We ran DFT (r2SCAN) on the (112) surface of Ca5Ge3 [I4/mcm] (ending in half a plane of Ca over Ca) and found that its change in distance of the outermost Ca atoms from the slab midplane on relaxation is -0.30 Å.

We ran r²SCAN+rVV10 on the (001) surface of P4 S13 V2 [#2] (outermost layer P, subsurface S and 2 S) and found that its change in distance of the outermost P atoms from the slab midplane on relaxation is 0.03 Å.

When the (110) surface of MnAu [P4/mmm] (ending in MnAu over MnAu) is calculated with DFT (r2SCAN), the change in distance of the outermost Au atoms from the slab midplane on relaxation is -0.05 Å and the change in distance of the outermost Mn atoms from the slab midplane on relaxation is 0.02 Å.

When the (10-11) surface of Ag6 F12 Sb1 [#148] (outermost layer F, subsurface AgF) is calculated with DFT (r2SCAN), the change in distance of the outermost F atoms from the slab midplane on relaxation is -0.14 Å.

We ran DFT (r2SCAN) on the (010) surface of Ca2 O4 Sn1 [#55] (outermost layer O, subsurface Ca) and found that its change in distance of the outermost O atoms from the slab midplane on relaxation is -0.09 Å.

We ran DFT (r2SCAN) on the (311) surface of Al1 Ba2 O6 Sb1 [#225] (outermost layer a half-occupied layer of Sb, subsurface BaO3) and found that its change in distance of the outermost Sb atoms from the slab midplane on relaxation is 0.40 Å.

When the (100) surface of Ba1 C2 Ca2 F2 O6 [#63] (outermost layer a half-occupied layer of BaF2, subsurface CaO) is calculated with DFT (r2SCAN), the change in distance of the outermost Ba atoms from the slab midplane on relaxation is -0.18 Å and the change in distance of the outermost F atoms from the slab midplane on relaxation is 0.05 Å.

When the (001) surface of Ga5 Ni1 [#140] (outermost layer a half-occupied layer of Ga, subsurface 2 Ga) is calculated with DFT (r2SCAN), the change in distance of the outermost Ga atoms from the slab midplane on relaxation is -0.12 Å.

When the (100) surface of Al1 Cu1 O6 Te1 [#102] (outermost layer 3 O, subsurface CuAlTe, pattern: 1 of 2 that end so) is calculated with DFT (r2SCAN), the change in distance of the outermost O atoms from the slab midplane on relaxation is 0.14 Å.

When the (31-1) surface of Er2Mo2C3 [C2/m] (ending in Mo over Er2C3) is calculated with DFT (r2SCAN), the change in distance of the outermost Mo atoms from the slab midplane on relaxation is -0.27 Å.

When the (001) surface of Mg1 Rh3 Sr3 [#63] (outermost layer a half-occupied layer of SrRh, subsurface Sr) is calculated with DFT (r2SCAN), the change in distance of the outermost Sr atoms from the slab midplane on relaxation is 0.14 Å and the change in distance of the outermost Rh atoms from the slab midplane on relaxation is -0.45 Å.

When the (110) surface of Al6 Tc1 [#63] (outermost layer Al, subsurface 2 Al) is calculated with DFT (r2SCAN), the change in distance of the outermost Al atoms from the slab midplane on relaxation is -0.10 Å.